Formula; Space group; Case; Functional; Remark; Result
TlInSeTe; Ima2, orthorhombic; -2% biaxial strain in the (010) plane; DFT (PBE); -; CBM effective mass 0.42 m_e
ordered Zr0.4Hf0.6N; I4/mmm, tetragonal; -; PET-OMat-S (machine-learned potential); without LO-TO splitting; highest optical phonon frequency at Γ 510 cm^-1
HfTa2TiSi4; Pmm2, orthorhombic; -; revTPSS; doubtful: it includes the strain energy of another functional's geometry; E_f -0.46 eV/atom
NbSiC2; P3m1, trigonal; -; PET-MAD-S 1.6 (machine-learned potential); -; frequency of the lowest Γ-point optical mode (negative values denote imaginary frequencies) 107.3 cm^-1
Hg2Cd2S3Se; P3m1, trigonal; -1.5% biaxial strain in the (11-20) plane; SevenNet-0 (machine-learned potential); -; "E_strained − E_unstrained 2.254 meV/atom; avg. in-plane stress (+ = tension) -0.859 GPa"
Mn3Co3Pt2; P4mm; -1% biaxial strain in the (001) plane; MACE-MPA-0 (machine-learned potential); not the ground state; "E_strained − E_unstrained 1.561 meV/atom; avg. in-plane stress (+ = tension) -1.950 GPa"
ordered Sn0.1Si0.4Ge0.5; R3m, rhombohedral; -; GFN1-xTB (tight binding); -; density of electronic states g(E) within roughly 0.2 eV on either side of the Fermi level 0.066 states/eV per atom
CoNi2Cu4; Imm2; +1.5% uniaxial strain along [010]; DFT (PBE); -; "maximum distance from Co to its first-shell neighbors 2.565 Å; mean ε_trans -0.554 %"